First-principles data

| Compound | System | Functional | Remark | Result |
|---|---|---|---|---|
| Q³ α-cristobalite SiO2(101) surface (4.9 SiOH nm⁻²) | band of the Hf-N stretch of NH bonded to Hf and N (mixed with the skeletal bend at NH bonded to Hf and N; one mode per cell) at the reacting site after the step O-HfCl3* + N2H4 → O-HfCl2(NHNH2)* + HCl (earlier: HfCl4 binds at O-H and loses Cl as HCl), slab model with a cell area of 1.6 nm² | PBEsol | not checked against measurements; the product may have lower forms | infrared band strength per cell for out-of-plane polarisation 2.5 km/mol |
| hydroxylated α-Al2O3(0001), with 15.3 bridging OH per nm² | band of the O-H stretch of OH bonded to two Al (the lower in wavenumber of 2 such; 4 modes per cell) at the reacting site before the step O-H* + HfI4 → O-HfI3* + HI, 1.4 nm² cell | PBEsol | not checked against measurements; rough, from few k-points | in-plane infrared intensity Ix + Iy per cell 110 km/mol |